Simulation summary

fluorinated monoclinic-HfO2(001) slab with 7.6 bridging F atoms/nm², recoil ejection of HfF2 from the surface, kick along the outward normal to the group HfF2 as a whole with ligands that it shared with its neighbours, which has 4 Hf-O and 2 F-Hf bonds to the surface and whose Hf lies 1.13 Å below the highest atom, 1.06 nm² cell at 0 K, one trajectory after a recoil of 15.49 eV, the departing fragment being the kicked atoms with any ligands that hung on them, less any that have broken away by r2SCAN molecular dynamics (remark: may be off, as the trajectory didn't conserve energy well) => magnetic moment within the departing fragment's atomic spheres (at 171.31 fs) 0.00 μB, magnetic moment within the departing fragment's atomic spheres (at 219.21 fs) 0.00 μB, magnetic moment within the departing fragment's atomic spheres (at 284.89 fs) 0.00 μB